Simulation summary

Formula  Space group  Case  Theory  Result
CaPd2SiAs  Fmm2, #42  -  PBEsol+DMFT  largest long-lived d-shell local moment in the paramagnetic state 0.022 μB; largest unscreened (instantaneous) d-shell local moment 0.698 μB; m*/m_band 1.015
Sc2Ni2Si  Immm  -2.25% biaxial strain in the (001) plane  r²SCAN  cell volume per atom 15 Å³/atom
HfZrO4  P-4m2, #115  -  HSE06+BSE  binding energy E_bind of the lowest momentum-direct exciton 0.446 eV; energy of the lowest optically active exciton 5.623 eV; n at 589 nm including e–h interaction 2.308
Rb2ZnBr4  I4/mmm, #139  -  r²SCAN  formation enthalpy -1.7 eV atom⁻¹
MgFeNi2C  P4/mmm, #123  uniaxial [100] strain of -1%  r²SCAN  computed bandgap 0.0 eV
CsRbSiH6  F-43m, #216  -  MACE-MPA-0 (machine-learned potential)  K0 17 GPa
Nb3TiRh2  P4mm, #99  keeping the Hf3TiRh2 lattice  LDA  density of electronic states g(E) within roughly 0.2 eV on either side of the Fermi level 1.252 states/eV per atom
2H-Ge  -  uniaxial [1-100] strain of +2%  MACE-MPA-0 (machine-learned potential)  strain energy Es 3.435 meV per atom; uniaxial stress (+ tensile, − compressive) 2.317 GPa